{"compound": "a-Si₃N₄ with 4.3 NH₂/nm² and 4.3 NH/nm²", "system": "reaction N-H* + HfCl4 → N-HfCl3* + HCl at a full inhibitor layer of CF3COOH (bound by CF3COOH + NH2* → C2O2F3* + NH3; 3.4 per nm²), less one molecule per cell,, surface cell area 1.16 nm², p = 10 Pa", "method": "transition-state theory on HSE06-D3(BJ)//r²SCAN+rVV10", "remark": "not checked against measurements; its edge-sharing tetrahedra may be unusually reactive; one patch of a glass that a learned potential made; the slab has a lower form; with estimated vibrations", "log10 of the net rate per site in s⁻¹ at 150 °C, ignoring competing reactions": 0.7, "log10 of the net rate per site in s⁻¹ at 250 °C, ignoring competing reactions": 0.3, "log10 of the net rate per site in s⁻¹ at 350 °C, ignoring competing reactions": 0.1}
{"compound": "pristine Ru(0001)", "system": "reaction HfCl4 → HfCl3* + Cl* at a full inhibitor layer of trimethoxy(propyl)silane (bound by Si(nPr)(OMe)3 → SiC6H15O3* + ½ H2; 1.9 per nm²), surface cell area 1.57 nm², p = 10 Pa", "method": "transition-state theory on r²SCAN+rVV10", "remark": "not checked against measurements; from a constrained structure, not a true saddle; the inhibitors move aside, over an unknown barrier; the top may be a constrained point on the way into the layer; with estimated vibrations", "log10 of the net rate per site in s⁻¹ at 150 °C, ignoring competing reactions": 3.0, "log10 of the net rate per site in s⁻¹ at 250 °C, ignoring competing reactions": 2.5, "log10 of the net rate per site in s⁻¹ at 350 °C, ignoring competing reactions": 2.2}